Calculated properties

[scalar-relativistic r2SCAN] an isolated pair of neutral Li and Ti atoms, lowest electronic state found: energy of the next electron configuration found above the lowest (0.8 Å apart) = 0.77 eV, energy of the next electron configuration found above the lowest (0.9 Å apart) = 0.37 eV, energy of the next electron configuration found above the lowest (1 Å apart) = 0.06 eV, energy of the next electron configuration found above the lowest (1.1 Å apart) = 0.16 eV, energy of the next electron configuration found above the lowest (1.2 Å apart) = 0.33 eV, energy of the next electron configuration found above the lowest (1.3 Å apart) = 0.45 eV
[r2SCAN+rVV10] SiCl4 adsorbed on aminated monoclinic HfO2(001), with 3.8 bridging NH2 and 3.8 bridging OH per nm², molecular adsorption, coverage 0.95 nm⁻² (remark: the surface is metastable, as it has a lower form): deformation energy of the surface = 1.31 eV, deformation energy of the adsorbate = 3.03 eV, interaction energy of the deformed adsorbate and surface = -5.71 eV, nonlocal dispersion term of the adsorption energy = -0.59 eV, zero-point energy change on adsorption = 0.03 eV, highest harmonic wavenumber of the adsorbate = 830 cm-1
[transition-state theory on r2SCAN+rVV10] AlN(0001) slab in which three of every four top aluminum atoms carry NH2 and the fourth carries NH3, reaction N-H* + HfCp2Me2 → N-Hf(C5H5)Me2* + CpH (HfCp2Me2 = bis(cyclopentadienyl)dimethylhafnium), in-plane cell area 1.00 nm², pressure of the gas 10 Pa (remark: this method missed its lab check on sticking probabilities; crowded by its periodic images; the polar slab has an unscreened field): log10 of the prefactor of the reaction from the adsorbed state in s⁻¹ (250 °C) = 11.6, log10 of the rate constant of the reaction from the adsorbed state in s⁻¹ (250 °C) = -12.6
[RPBE on r2SCAN geometries] tantalum disilicide (TaSi2) [P6222, No. 180], Fe on Ta's site at the stacking fault on (0001), fault vector 1/6[2-1-10] (remark: not checked against measurements; this method finds another magnetic state): segregation energy (on the site nearest the fault plane, negative if bound) = 0.385 eV, segregation energy (on the lowest site near the fault, negative if bound) = -0.116 eV
[TASK] oxygen vacancy near the a-SiO2/a-InGaZnO4 interface (model 2), site in the amorphous InGaZnO4 film, 0.5 Å off interface 2, bonds to 2 indium and 1 silicon (remark: one site in one model; a metastable level in HSE06; the same calculation in HSE06 missed its lab check): transition level above valence band of amorphous InGaZnO4 (+1/0) = 1.01 eV
[r²SCAN] amorphous In-Ga-Zn oxide (In:Ga:Zn = 5:1:6), Zn atom (bonded to 3 O; to 4 O without the defect; 3.22 Å from the defect) at an O vacancy (charge 0; the missing O was bonded to 1 In, 1 Ga and 1 Zn; nearest metals Zn at 1.5 Å, Ga at 1.7 Å, In at 2.7 Å, Zn at 3.2 Å and Zn at 3.4 Å) (remark: not checked against measurements; a learned potential made the glass; it may ionize in a larger cell; with the core hole its sign may differ): initial-state Zn 1s binding-energy shift (relative to its element's mean in the defect-free film) = 0.64 eV, initial-state Zn 1s binding-energy shift (relative to the same atom without the defect) = 0.21 eV
[r2SCAN ΔSCF on HSE06 geometries] SiO2/Si(001) stack (structure 4), O atom (bonded to 3 Si at 1.74 to 1.83 Å; 1.8 Å from the defect's centre; 6.1 Å into the amorphous SiO2 from the interface) at a Si dangling bond (backed by three O) (charge +1; 4.3 Å into the amorphous SiO2 from the interface) in a stack (remark: atoms' shifts narrowly missed their lab check; one small model of the interface; a final state kept from drawing electrons into an empty level): core-level O 1s binding-energy shift (relative to the same atom without the defect) = 2.90 eV
[r²SCAN] orthorhombic Hf0.5Zr0.5O2 between TiN(111) electrodes with 5.6 more O per nm², added Al atom (bonded to 2 O at 1.85 to 2.11 Å, 2 N at 1.95 to 2.04 Å and 1 Ti at 2.96 Å; in the electrode's outer plane that the polarization points towards) at Al on N's site (in the electrode's outer plane that the polarization points towards) in a stack (remark: one small model of the interface; the oxide has a head-to-head domain wall; includes a wider rearrangement of the stack; atoms move off their sites): Bader charge of Al (ground state) = 1.60 e
[r²SCAN] In-Zn-O in the amorphous phase (In:Zn at. ratio 5:1), In atom (bonded to 6 O; to 5 O without the defect; 3.43 Å from the defect) at interstitial H (charge -1; as H on metal; nearest metals In at 1.9 Å, In at 2.0 Å, In at 2.7 Å, In at 2.9 Å and In at 3.4 Å) (remark: not checked against measurements; a learned potential made the glass; usually not the lowest form at this charge; includes a lasting rearrangement of the glass; without the cell's charged background, about 0.2 eV higher per unit of positive charge; with the core hole its sign may differ): initial-state In 1s binding-energy shift (relative to its element's mean in the defect-free film) = -0.18 eV, initial-state In 1s binding-energy shift (relative to the same atom without the defect) = -0.20 eV
[r2SCAN+rVV10] clean Ru(0001), inhibitor layer of 1,3-dimethylimidazol-2-ylidene (bound by IMe → C5H7N2* + ½ H2), lateral cell area 1.57 nm², 0.6 molecules per square nanometre: work function = 4.12 eV
[RPBE on r2SCAN geometries] dititanium nitride (Ti2N) [P42/mnm, No. 136], point defect Mn_i (remark: not checked against measurements): solution energy (against bulk Mn) = 3.74 eV
[r²SCAN] amorphous InGaZnO4 (cooled at 270 K/ps), O atom (neighbours Ga at 1.87 Å (which has 4 O), In at 2.12 Å (4 O), In at 2.16 Å (5 O); 2.61 Å from the defect) at an O vacancy holding one H (charge +1; as H on metal; the missing O was bonded to 2 In, 1 Ga and 1 Zn; nearest metals Ga at 1.8 Å, In at 2.2 Å, In at 2.3 Å, Zn at 2.4 Å and In at 3.6 Å) (remark: not checked against measurements; a learned potential made the glass; without the cell's charged background, about 0.2 eV higher per unit of positive charge; with the core hole its sign may differ): initial-state O 1s binding-energy shift (relative to its element's mean in the defect-free film) = 0.68 eV, initial-state O 1s binding-energy shift (relative to the same atom without the defect) = 0.64 eV
[r²SCAN] amorphous multicomponent oxide with In, Ga and Zn cations in a mole ratio of 1:3:2, O atom (bonded to 2 Ga and 2 Zn; 3.01 Å from the defect) at interstitial H (charge -1; as a hydroxyl; nearest metals Zn at 2.4 Å, In at 2.7 Å, In at 2.8 Å, Ga at 2.8 Å and Ga at 3.0 Å) (remark: not checked against measurements; a learned potential made the glass; it may ionize in a larger cell; metals trap two of the electrons, and in HSE06 such forms are almost never as stable as charge +1; without the cell's charged background, about 0.2 eV higher per unit of positive charge; with the core hole its sign may differ): initial-state O 1s binding-energy shift (relative to its element's mean in the defect-free film) = 0.26 eV, initial-state O 1s binding-energy shift (relative to the same atom without the defect) = 0.13 eV
[r2SCAN on r2SCAN+rVV10 geometries] clean Cu(111), S atom (bonded to H and C, and to Cu of the surface) of intact adsorbed MeSH, θ = 1.14 nm⁻²: Bader charge of S (ground state) = 0.04 e, Bader charge of S (with the core hole, counting its charge) = -0.11 e, adsorbate's gain of Bader electrons with the core hole (which overstates the charge transfer) = 0.60
[one-shot HSE06 on r2SCAN+rVV10 orbitals and geometries] freestanding (110)-oriented film of rocksalt MgO (Fm-3m, 10 cation layers thick), 2 by 2 cell, each surface having taken up 3 H2O for every 50 Å² (remark: not checked against measurements; sensitive to the arrangement of H; the k-mesh can miss a band edge): electron affinity (from the bulk band edge, face with the higher vacuum level) = 0.00 eV, electron affinity (from the bulk band edge, face with the lower vacuum level) = -0.14 eV
[ωB97M-V//ωB97X-D3(BJ)] gaseous TaCl5(PMe3), name: pentachloro(trimethylphosphine)tantalum: root-mean-square radius of the orbital emptied by vertical ionization = 2.4 Å
[PBE0-D3(BJ)//ωB97X-D3(BJ)] gas-phase dissociative ionization e⁻ + InEt2(hmds) → InEt2⁺ + hmds + 2 e⁻, hmds: bis(trimethylsilyl)amido (remark: not checked against measurements): thermochemical threshold energy at 0 K = 9.15 eV
[rev-vdW-DF2] substitutional Sn on the N site (Sn_N) in freestanding monolayer h-BN (remark: depends on the cell's size; a lower bound, as the guest's own compounds aren't counted; not checked against measurements): formation energy when neutral (B-rich, with Sn from α-Sn) = 5.65 eV, formation energy when neutral (N-rich, with Sn from α-Sn) = 8.20 eV
[rev-vdW-DF2] acetone adsorbed on bare NiAl(110), molecular adsorption, coverage 1.08 nm⁻²: shortest bond from adsorbate C to surface Ni = 1.98 Å
[r2SCAN + transition-state theory with r2SCAN vibrations] the Hf adatom on Al-terminated D022 Al3Hf(001), top atoms shifted to the lowest form found in the cut's own cell (remark: this method missed its lab check on pure metals' adatoms; its lowest form is Hf on Al's site plus Al adatom; uses lower magnetic states in which it wasn't relaxed): log10 of the defect's own diffusion coefficient in cm²/s at 300 °C = -24.7, log10 of the surface mass-transport diffusivity δD in cm³/s at 100 °C (stoichiometric crystal) = -53.6, log10 of the surface mass-transport diffusivity δD in cm³/s at 300 °C (stoichiometric crystal) = -38.5, log10 of the surface mass-transport diffusivity δD in cm³/s at 400 °C (stoichiometric crystal) = -34.4
[transition-state theory with Eckart tunneling on r2SCAN-D4//ωB97X-D3(BJ)] the gas-phase ligand exchange Pt(CH3)3Cp + AlH3 → PtH(CH3)2Cp + AlH2(CH3) (remark: not checked against measurements): log10 of the rate constant in cm³ molecule⁻¹ s⁻¹ (100 °C, high-pressure limit) = -18.8, log10 of the rate constant in cm³ molecule⁻¹ s⁻¹ (200 °C, high-pressure limit) = -18.0, log10 of the rate constant in cm³ molecule⁻¹ s⁻¹ (300 °C, high-pressure limit) = -17.4, log10 of the rate constant in cm³ molecule⁻¹ s⁻¹ (400 °C, high-pressure limit) = -16.9
[a collision-limit estimate on ωB97M-V//PBE0-D3(BJ)] gas-phase reaction ScBr → Sc + Br (remark: not checked against measurements; spin-contaminated; a ground state's spin is unsure): log10 of an upper bound on the high-pressure rate constant in s⁻¹ (200 °C) = -24.8, log10 of an upper bound on the high-pressure rate constant in s⁻¹ (300 °C) = -17.8, log10 of an upper bound on the high-pressure rate constant in s⁻¹ (400 °C) = -12.9
[PBE0-D3(BJ)//ωB97X-D3(BJ)] the gas-phase protolysis MoCl4 + (CH3)2NNH2 → Mo(CH3N(CH3)NH)Cl3 + HCl (remark: the same calculation in ωB97M-V missed its lab check on transition metals' reaction enthalpies): reaction enthalpy at 298 K = -22.2 kJ/mol
[RPBE] lithium niobate (LiNbO3) [R3c, No. 161], in the LiNbO3 structure: lattice constant a = 5.250 Å, lattice constant c = 14.182 Å; vs expt.: a = 5.148, c = 13.867 Å (stoichiometric composition)